DFT results

A (11-1)-oriented surface of SnGe2O6 in C2/c was studied in DFT (r2SCAN), where its surface energy γ equals 0.9 J m-2.